DFT-LDA run on Ir2Nb (I41/amd, tetragonal), (101) facet, film thickness 7.7 Å (remark: doubtful: it includes the strain energy of another functional's geometry) finished: γ_surf = 3.80 J/m^2
r2SCAN+SOC run on InPt2Ba (P63/mmc, hexagonal), (10-10) facet, film thickness 12.0 Å (remark: doubtful: it includes the strain energy of another functional's geometry) finished: γ_surf = 1.24 J/m^2
TM run on Au2Pt (P-3m1, trigonal), (0001) facet, film thickness 14.1 Å (remark: doubtful: it includes the strain energy of another functional's geometry) finished: γ_surf = 1.31 J/m^2
DFT (PBEsol) run on TaMo6 (I4/mmm), (100) surface, 7.9 Å film finished: γ_surf = 3.70 J/m^2
r2SCAN meta-GGA run on LiNbO2 (R3m), (11-20) surface, 5.8 Å film finished: γ_surf = 2.39 J/m^2
r2SCAN meta-GGA run on In8ZnAg3 (Pm-3m, cubic), (111) facet, film thickness 3.8 Å finished: γ_surf = 0.52 J/m^2
HSE06 hybrid DFT run on GaCuZr (Pnma, orthorhombic), (010) facet, film thickness 8.3 Å (remark: doubtful: it includes the strain energy of another functional's geometry) finished: γ_surf = 1.91 J/m^2
DFT (PBEsol) run on AgPdSrSi2 (I-4m2, tetragonal), (100) facet, film thickness 4.3 Å finished: γ_surf = 1.05 J/m^2
WC run on Al4Cu2Fe (R-3m, rhombohedral), (0001) facet, film thickness 13.2 Å (remark: doubtful: it includes the strain energy of another functional's geometry) finished: γ_surf = 1.57 J/m^2
DFT (PBEsol) run on MoScC2 (P63/mmc, hexagonal), (11-20) facet, film thickness 6.2 Å finished: γ_surf = 2.82 J/m^2
MACE-MPA-0 (machine-learned potential) run on InTi6Sb2 (P-62m, hexagonal), (10-10) facet, film thickness 12.5 Å finished: γ_surf = 1.36 J/m^2
PET-MAD-S 1.6 (machine-learned potential) run on ordered Hg0.5Zn0.5Se (Cm, monoclinic), (010) facet, film thickness 6.2 Å finished: γ_surf = 0.34 J/m^2